First-principles data

| Compound | Symmetry | Theory | Zr3Se2–Zr3S2 mixing energy (I4/mmm endmembers as reference) [meV atom⁻¹] |
|---|---|---|---|
| ordered Zr3Se0.5S1.5 | No. 38 | HSE06 | 11.47 |
| Zr3SeS | No. 63 | r2SCAN | 14.67 |